DFT results

Crystal; Space group; System; Method; Remark; Result
zincblende BN; -; Be_B-Be_B complex, net charge -1, spin state S = 1/2, defect symmetry ~C2v; PBEsol on HSE06 geometries; -; "total net spin on boron atoms 0.03 electrons; total net spin on beryllium atoms 0.05 electrons; total net spin on nitrogen atoms 0.92 electrons"
diamond (C); -; N_C-S_C complex, most favourable atomic arrangement for each defect charge; HSE06; -; "double donor level (2+/+) above Ev 0.59 eV; d(ET − EV)/dp, +2/+1 level 3 meV/GPa; pressure dependence of the (+2/+1) level depth below EC, d(EC − ET)/dP 2 meV/GPa"
(10-10) face of GaN with no preadsorbed species; -; "etch step *GaBr + HBr(g) → *GaBr-Br + H (on 1 N), where Br is shared with Ga (HBr splitting its H-Br bond; once the site has reacted with 1 HBr), 0.99 nm² slab model"; r2SCAN+rVV10; "other bonds change too; the product isn't quite the equation's"; ZPE correction to ΔE_rxn (product relative to separated reactants) 0.16 eV
amorphous HfO2 with 6.7 OH groups/nm²; -; "Si atom (in a molecule with no bond to the surface; bonded to N and 3 C; one of 2 alike) of intact adsorbed SiMe3(NHSiMe3), adsorption density 0.84 nm⁻²"; HSE06 ΔSCF on r2SCAN+rVV10 geometries; "its lab check passed, but had no case like this; one small patch, and a learned potential made the glass"; Si 2p3/2 BE (vs. E_vac of the adsorbate-free surface, one-point calibration to experiment) 105.51 eV
gas-phase dissociation Ni(OH)(dmamp)⁺ → Ni(dmamp)⁺ + OH; -; dmamp: 1-dimethylamino-2-methyl-2-propoxo; ωB97M-V//ωB97X-D3(BJ); not checked against measurements; ΔE_diss(0 K) 2.44 eV
rhombohedral perovskite LaAlO3; -; F_O-Mg_Al complex, most favourable atomic arrangement for each defect charge; DD-r2SCAN; not checked against measurements; donor level (+/0) above Ev 0.62 eV
wurtzite ZnO; P63mc; Al on Zn's site next to Na on Zn's site, charge 0, C1 symmetry, local vibrational mode: the highest of 7, mainly a stretch of O-Al; r2SCAN; its lab check passed, but had no case like this; "mode frequency (harmonic) 765 cm^-1; ω_harm (¹⁶O→¹⁸O, one O at 1.75 Å from defect Al) 740 cm^-1"
amorphous phase of GeSe; -; reaction Ge-Ge + H2O → Ge-OH + H-Ge of one molecule with one Ge-Ge bond, at a 2.56 Å bond chosen as representative, where the Ge under attack is bound to 1 Se and 2 Ge and the departing Ge to 1 Se and 3 Ge, the latter's back bonds at 98°, 128° and 132° to the bond; PBE0-D3(BJ) on r2SCAN+rVV10 geometries; a learned potential made the glass; "calculated E_LUMO − E_HOMO at Γ for the starting cell without the molecule 1.92 eV; calculated Eg(Γ) of the cell in the reactant complex 1.77 eV"
unterminated a-InGaZnO4 slab; -; "etch step *GaF + HF(g) → *GaF-F + H (on 1 O), where F is shared with In (HF splitting its H-F bond; once the site has reacted with 1 HF), at a site with one Ga that starts bonded to O at 1.87, O at 1.89, O at 1.90, O at 1.94 and F at 2.20 Å, 1.16 nm² cell"; rev-vdW-DF2//r2SCAN+rVV10; "not checked against measurements; one patch of a glass that a learned potential made; the product is barely a minimum; the reference surface relaxed to a lower form"; ΔE (separated reactants → product) -0.96 eV
Pb2ZrTiO6; R3m, No. 160; point defect Rh_Pb, 3a site, 9-fold coordinated by O, average neighbour distance 2.77 Å, with elemental reservoirs; rev-vdW-DF2 with HSE06 band edges; not checked against measurements; "formation energy (EF = Eg/2) 2.55 eV; favoured charge state with the Fermi energy at the middle of the band gap -1 e"
Ru on the Al sublattice at the Σ3 (112)[1-10] symmetric tilt GB of Cu3Au-structured Al3Sc; -; one segregated atom for every 1.64 nm² of boundary; r2SCAN; "not checked against measurements; the host has moments that may be an artifact; the cut leaves faces that lie above the crystal's plain ones"; "Rice-Wang change in work of separation per solute atom, solute left in its as-cleaved position (negative if embrittling) 1.45 eV; work of separation with solute minus that without, per area (solute not moved to another surface site after cleavage) 0.14 J m-2; surface segregation energy from a substitutional site in bulk Al3Sc, solute left at its as-cleaved site (negative if bound) 1.24 eV"
the reaction Ni(acac)2* → Ni(acac)* + acac* on Al/Ni-terminated NiAl(110) precovered with 21.9 Ni per nm²; -; 1.64 nm² cell, acac: acetylacetonate; r2SCAN+rVV10//rev-vdW-DF2; "the same calculation in rev-vdW-DF2 missed its lab check on clean surfaces' barriers; may include the slab's own magnetism; the program warned about an electronic state; only an estimate, as no saddle converged"; activation energy from the adsorbed reactant 0.37 eV
TaN; P-6m2, No. 187; beryllium hopping between interstitial positions; r2SCAN; -; "QB(Be, TS) from Bader charge analysis 1.27 e; magnetic moment of Be at the transition state 0 μB; V_rel (saddle point) 12.0 Å^3; minimum Be-N distance at the transition state 1.38 Å"
tellurobismuthite (Bi2Te3); -; point defect Se_Te, 3a site, 6-fold coordinated by Bi, average neighbour distance 3.27 Å, with elemental reservoirs; r2SCAN+rVV10 with HSE06 band edges; not checked against measurements; "formation energy (EF = Eg/2) -0.26 eV; favoured charge state with the Fermi energy at the middle of the band gap 0.00 e"
α-cristobalite SiO2(101) at a hydroxyl coverage of 4.9 nm⁻² (one OH per silanol Si); -; "reaction O-WCl5* + H → O-WCl4* + HCl (ligand's removal by a hydrogen atom; following O-H* + WCl6 → O-WCl5* + HCl; the grafted W is bonded to one O of the surface), lateral cell size 1.63 nm²"; r2SCAN+rVV10; -; ZPE contribution to ΔE_rxn (separated products relative to separated reactants) 0.14 eV
decomposition of adsorbed WOCl4 to adsorbed WCl4 and adsorbed O on silicon-terminated tetragonal WSi2(112) with 12.1 preadsorbed oxygen atoms per square nanometer; -; lateral cell area: 1.24 nm²; RPBE//rev-vdW-DF2; "the barrier may be far too high, as the path may not begin at the reactant's lowest pose; the surface itself rearranges; the layer rearranges into a higher form than its reference, and a lower one may exist; may include a further rebuilding of the surface"; transition-state energy referenced to the vapor-phase reactant 3.10 eV
MoN; Pnma, No. 62; vacancy-mediated platinum diffusion, substituting for Mo, with an Mo vacancy partner, cell setting b < c < a, rich conditions bounded by the elemental phases or by spontaneous vacancy formation, other compounds neglected; r2SCAN; "this method missed its lab check; the perfect host can distort, which makes this less sure; a structure wasn't relaxed in its final electronic state; diffusion in real samples may be far faster"; "Ea for diffusion, equilibrium cv, Mo-rich 2.99 eV; Ea for diffusion, equilibrium cv, N-rich 1.97 eV"
bare W(100) surface; -; one impact of a neutral 25 eV He atom, incidence: normal, impact parameters: 0.55 Å (first-layer W) and 1.49 Å (W, 1.5 Å deep), slab temperature: 0 K, depth origin: topmost host atom, positive downward; r2SCAN molecular dynamics; one trajectory, not a mean; "instantaneous penetration depth of the projectile at 13.1 fs -1.04 Å; instantaneous penetration depth of the projectile at 17.1 fs -1.45 Å; instantaneous penetration depth of the projectile at 22.9 fs -2.12 Å; instantaneous penetration depth of the projectile at 28.7 fs -2.83 Å; instantaneous penetration depth of the projectile at 32.5 fs -3.31 Å"
bixbyite In2O3; Ia-3, No. 206; substitutional vanadium on the indium site, charge 0, spin 1, on the In site with 6 O at a mean 2.19 Å, about C2 symmetry, nucleus: V with 6 O at 2.02 to 2.15 Å, part of the defect and with the most spin; r2SCAN on HSE06 geometries; "transition-metal guests' couplings missed their lab check; the orbital term is left out, and may be large"; "⁵¹V isotropic HFCC -98.3 MHz; A_dip(⁵¹V) (A∥ = A_iso + 2A_dip) 17.9 MHz"
WC; P-6m2; WC-type structure, under a constant hydrostatic pressure of 4 GPa, in shear on (0001) along [1-100], other stresses relaxed, stress and strain counted from the hydrostatic state; r2SCAN; not checked against measurements; "ideal shear strength τ_max (first peak of true stress vs. strain) 37.9 GPa; engineering shear strain at peak shear stress 15.7 %"
Ru; P6_3/mmc, No. 194; ordered alloy with Ga substituting for 1 of 16 Ru atoms, neutral Ru15Ga supercell, space group P-6m2, uniaxial tension along [0001], all other stress components relaxed; r2SCAN; run without spin, though a magnetic state lies lower at the highest stress; "transverse strain along [2-1-10] at 1% tensile strain -0.3 %; transverse strain along [2-1-10] at 2.5% tensile strain -0.6 %; transverse strain along [2-1-10] at 5% tensile strain -1.1 %; transverse strain along [2-1-10] at 7.5% tensile strain -1.6 %; transverse strain along [2-1-10] at 10% tensile strain -2.0 %; transverse strain along [2-1-10] at 12.5% tensile strain -2.5 %"
Ir(C2H4)2Cp adsorbed on Ir(111) precovered with 5.6 CO per nm²; -; lateral cell area: 1.61 nm²; rev-vdW-DF2; -; "d_min(C–Ir), adsorbate C to surface Ir 2.27 Å; maximum Ir-C bond length within the adsorbate 2.43 Å; maximum C-C bond length within the adsorbate 1.48 Å"
interstitial H near the polar-face SiO2/4H-SiC interfaces, model 3; -; depth 3.1 Å in the amorphous SiO2 from interface 1 with the Si-face (0001) 4H-SiC, bonds to 1 O when charged +1, to 1 Si when charged -1; HSE06; "one site in one model; a metastable level; its rebonding leaves an atom further out short of a bond; the defect moves or rebonds away from this site; its depth differs with its charge; this method missed its lab check"; "(+1/0) charge transition level above the VBM of 4H-SiC 2.19 eV; energy of the 4H-SiC CBM above the +1/0 transition level 0.95 eV; +1/0 trap level above the valence band edge of amorphous SiO2 4.80 eV; Ec − E(+1/0), amorphous SiO2 2.67 eV"
gaseous SbCl2(NEt2); -; name: dichloro(diethylamido)antimony; ωB97M-V without VV10//ωB97X-D3(BJ); -; μ 3.59 D
outward diffusion of F at the Ti(0001) surface; -; 1.9 F atoms/nm², from its most stable site up to 2.15 Å deep to that on the surface; RPBE on rescaled rev-vdW-DF2 geometries; "not checked against measurements; magnetic, but relaxed without spin"; effective barrier for the overall process, ZPE not included 0.13 eV
Mo(110), with half a layer of O in threefold hollows (2×1); -; one impact of a neutral 25 eV Ar atom, incident along the normal, aimed at a point 0.1 Å from the middle of the widest gap between the top atoms, on a line that passes 1.57 Å from Mo 0.1 Å below the top and 1.60 Å from Mo 0.1 Å below the top, slab at 0 K, at the moment of the greatest force on the projectile; PBEsol on r2SCAN geometries; "not checked against measurements; one trajectory, not a mean"; potential energy U, with U = 0 for the slab at rest and the projectile infinitely far away 12.90 eV
a-InGaZnO (In:Ga:Zn = 1:1:4); -; "O atom (neighbours Zn at 1.95 Å (which has 4 O), Zn at 1.95 Å (4 O), Zn at 1.98 Å (3 O), Zn at 2.03 Å (4 O); 2.63 Å from the defect) at an O vacancy (charge +1; the missing O was bonded to 4 Zn; nearest metals Zn at 1.8 Å, Zn at 2.1 Å, Zn at 3.1 Å, Zn at 3.2 Å and In at 3.4 Å)"; LAK on r2SCAN geometries; "a learned potential made the glass; it may ionize in a larger cell; this form is never the stable one in HSE06"; "atomic s spin population ρs in the PAW sphere 0.009 electrons; p-orbital spin population in the atom's PAW sphere 0.057 electrons"
dimerized Si(100)-(2×1) with one terminal Si-F bond per dimer atom; -; etch step (*Si)2(*SiF)SiF + CF3(g) → (*Si)(*SiF)SiF(CF3) + *Si• (CF3• breaking the Si-Si back bond), 1.18 nm² slab model; r2SCAN+rVV10; "this method missed its lab check on barriers; a lower path may exist; for an etchant aimed at that atom, though a free one may go elsewhere; semilocal DFT tends to lower or remove radicals' barriers"; "activation energy from the adsorbed state 0.49 eV; barrier height relative to the separated reactants 0.19 eV; activation energy of the reverse reaction 0.84 eV; overall activation energy (maximum energy increase from any state to any subsequent state) 0.49 eV"
4H-SiC; -; Mg_Si-P_C complex, 4H, Q = +1, total spin S = 1, k-site C and k-site Si, approximate Cs site symmetry; HSE06; -; "total net spin on carbon atoms 1.66 electrons; total net spin on magnesium atoms 0.10 electrons; total net spin on phosphorus atoms 0.14 electrons; total net spin on silicon atoms 0.10 electrons"
clean anatase TiO2(101); -; "surface Ti atom (bonded to 5 O, and to F of the adsorbate; 0.6 Å below the adsorbate-free surface's top heavy atom) beside reacted ClF3 (split into ClF2 (on O) and F (on Ti)), adsorption density 0.86 nm⁻²"; PBEsol ΔSCF on r2SCAN+rVV10 geometries; "its lab check passed, but had no case like this; its calibration, in a metal, may not carry over; other products may be lower; less sure, as electrons probably drifted into a level that the hole pulls down; less sure for a transition metal in a compound"; Ti 2p3/2 BE (vs. E_vac of the adsorbate-free surface, one-point calibration to experiment) 463.28 eV
pristine hexagonal La2O3(0001); -; A = 1.20 nm² per surface cell; HSE06//r2SCAN+rVV10; -; "Ev of the slab's upper half relative to E_vac -6.39 eV; vacuum-referenced CBM projected on the upper half of the slab -1.05 eV"
(110)-oriented GaSb with a clean surface; -; "etch step *Ga + *SbH2 + HF(g) → *Ga-F + SbH3(g) (HF turning SbH2 into SbH3; once the site has reacted with 2 HF), A = 1.58 nm² per surface cell"; rev-vdW-DF2//r2SCAN+rVV10; "not checked against measurements; a better way to the gas may need less; a higher saddle may lie on the way; the reference surface relaxed to a lower form"; highest overall barrier between any state and a later state, with the desorption step counted 1.37 eV